[HSE06] tetragonal NbSe4 (P4/mcc, tetragonal), (100) facet, 17.6 Å film (remark: doubtful: it includes the strain energy of another functional's geometry): surface energy γ = 0.10 J m⁻²
[r²SCAN+D3(BJ)] monoclinic Zr6C3N2 (C2/m, monoclinic), (110) facet, 4.7 Å film: surface energy γ = 2.85 J m⁻²
[r2SCAN] V4WRu (P4/mmm), (101) surface, 11.3 Å film: surface energy γ = 3.23 J m⁻²
[r2SCAN] tetragonal W4VTa3 (P4/mmm, tetragonal), (110) facet, 11.2 Å film: surface energy γ = 3.05 J m⁻²
[PBEsol] orthorhombic Al2GaAg3 (Pmmn, orthorhombic), (010) facet, 8.7 Å film: surface energy γ = 1.08 J m⁻²
[HSEsol] hexagonal Re2Lu (P6_3/mmc, hexagonal), (10-10) facet, 9.2 Å film (remark: doubtful: it includes the strain energy of another functional's geometry): surface energy γ = 2.57 J m⁻²
[vdW-DF3-opt2] hexagonal Co6ScGe4Si2 (P6/mmm, hexagonal), (10-11) facet, 3.7 Å film (remark: doubtful: it includes the strain energy of another functional's geometry): surface energy γ = 1.81 J m⁻²
[HSE06] NiCu2 (P-3m1), (0001) surface, 18.4 Å film (remark: doubtful: it includes the strain energy of another functional's geometry): surface energy γ = 1.35 J m⁻²
[WC] Ba4Bi2S (C2/m), (100) surface, 12.3 Å film (remark: doubtful: it includes the strain energy of another functional's geometry): surface energy γ = 0.62 J m⁻²
[MACE-MPA-0 (machine-learned potential)] orthorhombic RhNbAs2 (Pnma, orthorhombic), (100) facet, 8.5 Å film: surface energy γ = 1.39 J m⁻²
[r2SCAN] hexagonal GaMnTiC (P6_3mc, hexagonal), (10-10) facet, 12.8 Å film (remark: doubtful): surface energy γ = 2.32 J m⁻²
[r2SCAN] Rh4PtGa5 (P4/mmm), (110) surface, 8.3 Å film: surface energy γ = 1.38 J m⁻²
[optB88-vdW] tetragonal In6Pt4Ba (I-42m, tetragonal), (001) facet, 14.9 Å film (remark: doubtful: it includes the strain energy of another functional's geometry): surface energy γ = 1.11 J m⁻²
[r²SCAN+D3(BJ)] RbKSe5 (Cm), (010) surface, 12.6 Å film: surface energy γ = 0.39 J m⁻²
[r2SCAN] orthorhombic ZnCd4S5 (Imm2, orthorhombic), (100) facet, 8.1 Å film: surface energy γ = 0.45 J m⁻²
[optB86b-vdW] HgTl (Pm-3m), (110) surface, 10.6 Å film (remark: doubtful: it includes the strain energy of another functional's geometry): surface energy γ = 0.40 J m⁻²
[rev-vdW-DF2] tetragonal PbCaBa (P4/nmm, tetragonal), (101) facet, 4.4 Å film: surface energy γ = 0.55 J m⁻²
[r2SCAN] triclinic Sn2VBaF8 (P-1, triclinic), (110) facet, 10.4 Å film: surface energy γ = 0.26 J m⁻²
[HSE06] orthorhombic NbTiO4 (Pmma, orthorhombic), (100) facet, 7.8 Å film (remark: doubtful: it includes the strain energy of another functional's geometry): surface energy γ = 0.40 J m⁻²
[HSE06] orthorhombic AuBa2Se (Pmmn, orthorhombic), (100) facet, 9.1 Å film (remark: doubtful: it includes the strain energy of another functional's geometry): surface energy γ = 0.49 J m⁻²
[vdW-DF2] Y2TeS (P63/mmc), (11-20) surface, 8.0 Å film (remark: doubtful: it includes the strain energy of another functional's geometry): surface energy γ = 0.84 J m⁻²
[WC] cubic SiN2 (Pa-3, cubic), (110) facet, 9.4 Å film (remark: doubtful: it includes the strain energy of another functional's geometry): surface energy γ = 4.81 J m⁻²
[r2SCAN] rhombohedral InScSe2 (R3m, rhombohedral), (11-20) facet, 5.7 Å film: surface energy γ = 0.55 J m⁻²
[EAM (force field)] Pt7Ag4 (C2/m), (001) surface, 20.1 Å film: surface energy γ = 2.47 J m⁻²